Simulation summary

When the etch step SF4(g) → F (on 1 Si) + SF3 (on 1 Si) (SF4 breaking its S-F bond) on bare Si(111)-(2×2) with adatoms and rest atoms (A = 1.54 nm² per surface cell) is calculated with transition-state theory on rev-vdW-DF2//r2SCAN+rVV10 (remark: not checked against measurements), the base-10 logarithm of the forward rate per unoccupied site in s⁻¹, from the gas at 1 Torr, 600 °C is 4.0, the common logarithm of the elementary-step rate constant in s⁻¹ at 25 °C, referenced to the adsorbed state is 10.5, the common logarithm of the elementary-step rate constant in s⁻¹ at 250 °C, referenced to the adsorbed state is 11.2 and the common logarithm of the elementary-step rate constant in s⁻¹ at 600 °C, referenced to the adsorbed state is 11.6.

When Mg-Si co-doped wurtzite Al0.67Sc0.33N with 8.33% Mg and 8.33% Si on the cation sites (cell relaxed to zero stress, single Al24Sc16Si4Mg4N48 SQS, all units switched together via the layered hexagonal phase) is calculated with HSE06 on r2SCAN+rVV10 geometries (remark: not checked against measurements), the polarization switching barrier is 91.7 meV per formula unit.

When C adlayer on the Rh(100) surface (lateral cell area: 1.16 nm²) is calculated with rev-vdW-DF2 (remark: the surface itself rearranges), the surface work function at 15.5 adsorbates/nm² is 5.48 eV and the Bader net charge per adsorbed species (mean) at 15.5/nm² is -0.51 e.

When the reaction Si-CH3 + HBr → Si-Br + CH4 of one molecule with one Si-CH3 bond in hydrogenated amorphous silicon carbide (SiC:H) with 42% H (modelled as Si40C44H60) (at one 1.87 Å bond picked for a low transition state, with the attacked Si bonded to 1 H and 3 C, and the leaving C to 3 H and 1 Si at angles of 107°, 112° and 114° to the bond) is calculated with transition-state theory on r2SCAN+rVV10 (remark: not checked against measurements; the glass is a bond-switching model; may be several orders of magnitude too high; a higher saddle may lie on the way; no tunnelling or back reaction), the log10 of the first-order rate constant in s⁻¹ at 25 °C for a molecule adjacent to the bond is 1.5 and the log₁₀ k_eff (effective rate per bond in s⁻¹, equilibrium with 1 bar gas, 25 °C) is -7.7.